Computed values

## Pt(111)/Al2O3(11−20) (corundum type) interface
r2SCAN+rVV10 results
remark: this method failed a lab check: a work of adhesion's change between two substrates
interfacial cleavage energy: 1.17 J/m^2
W_adh (upper limit 2 × metal surface energy): 1.17 J/m^2
Young contact angle θY: 116 degrees
measured: Pt on Al2O3 (α): work of adhesion 2.16 J/m² ((0001) face, liquid metal, sessile drop)

## ZnP2(001)/BiGaO3(100) interface
r2SCAN+rVV10 results
work of separation (WoS): 0.98 J/m^2
minimum atom–atom distance between film and substrate: 2.01 Å
interface dipole Δ: 1.01 eV